Crystal, Case, Functional, Remark, ¹⁴N HFC principal value A_ii (lowest in magnitude) [MHz], ¹⁴N A-tensor eigenvalue of intermediate magnitude [MHz], A(¹⁴N) principal value (largest in magnitude) [MHz], Core polarisation term of the ¹⁴N isotropic HFCC [MHz]
β-Si₃N₄, "V(N)–B(Si), charge -1, spin 1/2, on the N site with 3 Si at a mean 1.73 Å, about Cs symmetry, nucleus: N with 3 Si at 1.73 to 1.74 Å, 4.3 Å from the atom with the most spin, mean of 2 alike", HSE06, this charge is never the stable one, 3.89, 3.96, 4.47, -0.02
GaN, "Sb(N), charge +2, spin 1, about C1 symmetry, nucleus: N with 4 Ga at 1.91 to 1.98 Å, 3.16 Å from the atom with the most spin", HSE06, the ground state is unsure, 3.65, 3.67, 12.0, -2.70